Simulation summary

wurtzite gallium(III) nitride, nearest-neighbor Mn(Ga)–F(i) pair, charge 0, spin 3/2, about Cs symmetry, nucleus: Ga with 4 N at 1.94 to 1.98 Å, 3.22 Å from the atom with the most spin, mean of 2 alike
functional: PBEsol on HSE06 geometries
⁶⁹Ga quadrupolar coupling constant CQ: 8.54 MHz
site spin magnetisation (Voronoi-cell integration): 0.010 electrons